Calculated properties

When a (101)-oriented Hf2Ni2Sn surface (P42/mnm) (t_film = 9.7 Å) is calculated with PBEsol, the work function is 3.97 eV.

When HMgOF (Pmn21) is calculated with r2SCAN, the formation energy is -2.64 eV atom⁻¹.

When Hf6PdGa2 (P-62m) is calculated with r²SCAN+SOC, the density of states within about 0.2 eV of the Fermi energy is 0.790 states/eV per atom.

We ran HSE06 on a (010) slab of NaNiO2 (sodium nickel oxide) (P21/c) (t_film = 13.5 Å) and found that its specific surface energy is 1.11 J/m².

We ran PBEsol on the (110) surface of Y2AuZn (Fm-3m) (7.5 Å film) and found that its work function is 3.52 eV.

We ran MACE-MPA-0 (machine-learned potential) on Lu2Sn2O7 (Fd-3m) and found that its formation energy is -2.76 eV atom⁻¹.

When a (101)-oriented SrLa3Zn2 surface (P4/mmm) (t_film = 10.9 Å) is calculated with HSE06, the density of states within about 0.2 eV of the Fermi energy is 0.948 states/eV per atom.

We ran HSE06 on Zn7S5Te2 (Cm) and found that its calculated largest energy gap near the Fermi level is 1.921 eV and its calculated HOMO-LUMO energy gap ΔEHL is 1.921 eV.

We ran PBEsol on P substituting for C (6-fold site) in CsC (Pnma) (1 in 16) and found that its substitution energy E_sub is 0.33 eV.

When Ca5ZnO6 (C2/m) is calculated with PBEsol, the electron effective mass is 0.40 m_0.

When a neutral missing Mn atom (VMn) in a sheet of MnS2 (manganese disulfide) (36-atom host supercell) is calculated with PBEsol+DMFT, the largest long-lived d-shell local moment in the paramagnetic state is 3.193 Bohr magnetons and the instantaneous d-shell moment (maximum over sites) is 3.425 Bohr magnetons.

When TaIrCu4 (F-43m) is calculated with r2SCAN, the a is 6.711 angstrom.

When a neutral Mg-on-P antisite (MgP) in a sheet of CaMgP2Se6 (30-atom host supercell) is calculated with HSE06 (remark: doubtful), the total spin moment per cell is 3 Bohr magnetons.

When Si2GeO6 (C2) is calculated with MACE-MPA-0 (machine-learned potential), the Debye characteristic temperature from elastic data is 485.1 K.

When a neutral missing As atom (VAs) in Mo2AsS2 (P-1) (30-atom host supercell) is calculated with LDA, the density of states within about 0.4 eV of the Fermi energy is 0.369 states/eV per atom.

When a neutral W-on-Co antisite (WCo) in WCoPt (Imm2) (supercell size: 27 atoms, reference: pure elements) is calculated with PBEsol, the E_f is 1.33 eV.